First-principles data

Within r2SCAN+rVV10, GeSn3Te4 (P4/mmm) is found to have an electrons per atom (filled shells, Sn 5s) of 1.9, a band centre from the Fermi level (filled shells, Sn 5s) of -6.70 eV, an electrons per atom (filled shells, Sn 5p) of 2.0, an electrons per atom (filled shells, Ge 4s) of 1.9, a band centre from the Fermi level (filled shells, Ge 4s) of -8.01 eV and an electrons per atom (filled shells, Ge 4p) of 2.1.